DFT results

Within scalar-relativistic PBE0, a neutral Ca atom interacting with a neutral Sc atom in vacuum (most stable electronic state found, E = 0 for the dissociated atoms) (remark: not checked against measurements) is found to have an interatomic potential at 1.8 Å of 4.431 eV, an interatomic potential at 2 Å of 2.357 eV, an interatomic potential at 2.2 Å of 1.359 eV, an interatomic potential at 2.4 Å of 0.840 eV, an interatomic potential at 2.6 Å of 0.190 eV and an interatomic potential at 2.8 Å of -0.082 eV. Within r²SCAN+rVV10, the reaction MoO2Cl2 → MoOCl2* + O* at a full inhibitor layer of butanethiol (bound by BuSH → C4H9S* + ½ H2; 5.7 per nm²) on clean ruthenium (0001) surface (surface cell area 1.57 nm²) (remark: not checked against measurements; the inhibitors move aside, over an unknown barrier) is found to have an adsorbed-product state energy with respect to the isolated reactants of -0.97 eV.